formula & symmetry & system & functional & ZPL energy for hole capture by the -2 charge state [eV] & structural relaxation energy after a defect of charge -2 captures a hole [eV] & average phonon energy for hole capture in charge state -2 [meV] & lower bound on the electron–phonon coupling strength (Huang–Rhys S) for hole capture at defect charge -2 & classical hole capture barrier from the configuration coordinate diagram (initial charge -2) [eV] & free-to-bound emission peak (radiative hole capture, initial q = -2) [eV] \\
\hline
3R-MoS2 & R3m & Ge on S's site, on the 3a site with 3 Mo neighbours at a mean 2.40 Å & DD-RSH-CAM & 0.84 & 0.12 & 22 & 5.2 & 1.13 & 0.72 \\